Simulation summary

Within TPSS, ScCo$_{2}$ZnGe$_{2}$ (No. 164) is found to have a D(E) averaged from about 0.2 eV below to about 0.2 eV above E$_{F}$ of 0.606 states/eV per atom.
Within LDA, TiMo2CN2 (I4mm) is found to have a D(E) averaged from about 0.2 eV below to about 0.2 eV above E$_{F}$ of 0.406 states/eV per atom.
LuAl (No. 221) (+1.6% uniaxial strain along [001]) was studied in optB86b-vdW, where its D(E) averaged from about 0.2 eV below to about 0.2 eV above E$_{F}$ equals 0.414 states/eV per atom, its Fermi velocity averaged over the Fermi surface equals 6.355 10⁵ m/s, its ΔE vs. the undeformed cell equals 0.343 meV atom⁻¹ and its σ (uniaxial, tension positive) equals 0.445 GPa.
Al$_{4}$N$_{3}$P (No. 156) (at 12 GPa) was studied in OFR2, where its D(E) averaged from about 0.2 eV below to about 0.2 eV above E$_{F}$ equals 0.062 states/eV per atom.
Within r²SCAN, RuSi$_{2}$Al$_{6}$ (No. 189) is found to have a D(E) averaged from about 0.2 eV below to about 0.2 eV above E$_{F}$ of 0.285 states/eV per atom.
Sc$_{2}$NbZn (No. 123) (on the lattice of Sc2ZrZn) was studied in r²SCAN, where its D(E) averaged from about 0.2 eV below to about 0.2 eV above E$_{F}$ equals 0.822 states/eV per atom and its Fermi velocity averaged over the Fermi surface equals 3.292 10⁵ m/s.
SrAg$_{5}$ (No. 191) was studied in HISS, where its D(E) averaged from about 0.2 eV below to about 0.2 eV above E$_{F}$ equals 0.370 states/eV per atom.
TaAl$_{4}$ (No. 87) was studied in r²SCAN+SOC, where its D(E) averaged from about 0.2 eV below to about 0.2 eV above E$_{F}$ equals 0.510 states/eV per atom.
Within HSE06, PdAuNiSn$_{2}$ (No. 156) is found to have a D(E) averaged from about 0.2 eV below to about 0.2 eV above E$_{F}$ of 0.272 states/eV per atom.
Within HSE06, Ti2Ni (I4/mmm) is found to have a D(E) averaged from about 0.2 eV below to about 0.2 eV above E$_{F}$ of 0.511 states/eV per atom and a Fermi velocity averaged over the Fermi surface of 5.039 10⁵ m/s.
Within r²SCAN, cobalt carbodiimide (CoCN$_{2}$) (No. 194) (-3% biaxial strain in the (0001) plane, other dimensions held) is found to have a D(E) averaged from about 0.2 eV below to about 0.2 eV above E$_{F}$ of 0.308 states/eV per atom, a ΔE vs. the undeformed cell of 17.06 meV atom⁻¹ and a half-trace of the in-plane stress tensor (compression negative) of -11.03 GPa.
Within r²SCAN+SOC, LaLuZrGa2 (I-4m2) (at 2 GPa) is found to have a D(E) averaged from about 0.2 eV below to about 0.2 eV above E$_{F}$ of 0.961 states/eV per atom.
Within AM05, Y$_{4}$SiSeS$_{2}$ (No. 10) is found to have a D(E) averaged from about 0.2 eV below to about 0.2 eV above E$_{F}$ of 0.343 states/eV per atom.
HfSnS$_{4}$ (No. 12) was studied in rev-vdW-DF2 (remark: doubtful), where its D(E) averaged from about 0.2 eV below to about 0.2 eV above E$_{F}$ equals 0.124 states/eV per atom.
TaSiP (No. 129) (on the lattice of TaSiAs) was studied in LDA, where its D(E) averaged from about 0.2 eV below to about 0.2 eV above E$_{F}$ equals 0.250 states/eV per atom.
LaAu$_{2}$AgZn$_{2}$ (No. 164) was studied in mBEEF, where its D(E) averaged from about 0.2 eV below to about 0.2 eV above E$_{F}$ equals 0.522 states/eV per atom.
Within GGA-PBEsol, Au$_{2}$HgSnSeTe$_{3}$ (No. 8) is found to have a D(E) averaged from about 0.2 eV below to about 0.2 eV above E$_{F}$ of 0.153 states/eV per atom.
Cu2GeS3 (Imm2) (-2.25% uniaxial strain along [010]) was studied in r²SCAN, where its D(E) averaged from about 0.2 eV below to about 0.2 eV above E$_{F}$ equals 0.070 states/eV per atom, its ΔE vs. the undeformed cell equals 3.305 meV atom⁻¹ and its σ (uniaxial, tension positive) equals -2.524 GPa.
WIr$_{2}$Cu (No. 139) was studied in HISS, where its D(E) averaged from about 0.2 eV below to about 0.2 eV above E$_{F}$ equals 0.304 states/eV per atom and its Fermi velocity averaged over the Fermi surface equals 7.976 10⁵ m/s.
VCr$_{3}$B$_{2}$ (No. 42) (-0.8% uniaxial strain along [001]) was studied in WC, where its D(E) averaged from about 0.2 eV below to about 0.2 eV above E$_{F}$ equals 0.830 states/eV per atom.
Within MS-PBEl, AgCoB (No. 129) is found to have a D(E) averaged from about 0.2 eV below to about 0.2 eV above E$_{F}$ of 0.361 states/eV per atom.
Au$_{3}$InBi$_{2}$ (No. 139) was studied in OFR2 (remark: doubtful), where its D(E) averaged from about 0.2 eV below to about 0.2 eV above E$_{F}$ equals 0.469 states/eV per atom.
Within TASK, BaCd$_{3}$Te$_{4}$ (No. 123) is found to have a D(E) averaged from about 0.2 eV below to about 0.2 eV above E$_{F}$ of 0.341 states/eV per atom.
Within r²SCAN+SOC, Pt$_{3}$Au$_{2}$Cu (No. 164) (-0.5% uniaxial strain along [1-100]) is found to have a D(E) averaged from about 0.2 eV below to about 0.2 eV above E$_{F}$ of 0.489 states/eV per atom.
Within SCAN+rVV10, MgY2ScAs (P4/mmm) is found to have a D(E) averaged from about 0.2 eV below to about 0.2 eV above E$_{F}$ of 0.964 states/eV per atom.
Within HSE06, LaCoNiAs$_{2}$ (No. 119) (-2% uniaxial strain along [001]) is found to have a D(E) averaged from about 0.2 eV below to about 0.2 eV above E$_{F}$ of 0.364 states/eV per atom, a spin polarisation in the vicinity of the Fermi level of 1.25 % and a maximum site-projected spin moment of 1.862 μ_B.
Within HSE12s+SOC, MgLuPt$_{2}$Al$_{2}$ (No. 164) (on the lattice of MgLaPt2Al2) is found to have a D(E) averaged from about 0.2 eV below to about 0.2 eV above E$_{F}$ of 0.414 states/eV per atom.
Within r²SCAN, Nd$_{2}$AuZnSi$_{2}$ (No. 187) (at 4 GPa) is found to have a D(E) averaged from about 0.2 eV below to about 0.2 eV above E$_{F}$ of 1.538 states/eV per atom, a spin polarisation in the vicinity of the Fermi level of 93.13 % and a maximum site-projected spin moment of 3.084 μ_B.
Within r²SCAN+D3(BJ)-ATM, ZnHfPtPd (No. 216) is found to have a D(E) averaged from about 0.2 eV below to about 0.2 eV above E$_{F}$ of 0.470 states/eV per atom and a Fermi velocity averaged over the Fermi surface of 6.201 10⁵ m/s.
SrRhSi$_{6}$ (No. 123) (on the lattice of SrRhAl6) was studied in r²SCAN (remark: doubtful: a control may not isolate what it is meant to, or may not be quite as described), where its D(E) averaged from about 0.2 eV below to about 0.2 eV above E$_{F}$ equals 0.282 states/eV per atom.
IrRhZnGa (No. 216) (+3% biaxial strain in the (110) plane, other dimensions held) was studied in r²SCAN+SOC, where its D(E) averaged from about 0.2 eV below to about 0.2 eV above E$_{F}$ equals 0.268 states/eV per atom, its Fermi velocity averaged over the Fermi surface equals 8.291 10⁵ m/s, its ΔE vs. the undeformed cell equals 35.38 meV atom⁻¹ and its half-trace of the in-plane stress tensor (compression negative) equals 12.85 GPa.
Y$_{4}$RuCo (No. 97) was studied in optB88-vdW, where its D(E) averaged from about 0.2 eV below to about 0.2 eV above E$_{F}$ equals 1.179 states/eV per atom.